Calculations on the ligand transfer F* + SiCl(CH3)3 → Cl* + SiF(CH3)3, which hands Cl to a top Hf atom (originally bonded to 6 F) on HfF4(100) (1.52 nm² cell) with r2SCAN+rVV10 (remark: not checked against measurements) yield an energy of the deepest well located, relative to the separated reactants of -1.51 eV and a reaction energy from the strongest-bound state located to the separated products of 1.35 eV. With HSE06-D3(BJ)//r2SCAN+rVV10, we obtain for the ligand transfer F* + AlCl(CH3)2 → CH3* + AlFCl(CH3), which hands CH3 to a top Al atom (originally bonded to 2 O and 2 F) on fluorinated α-Al2O3(0001), with 10.2 F per nm² (1.37 nm² cell) (remark: not checked against measurements; the starting site has a lower form) an energy of the deepest well located, relative to the separated reactants of -2.18 eV and a reaction energy from the strongest-bound state located to the separated products of 1.88 eV.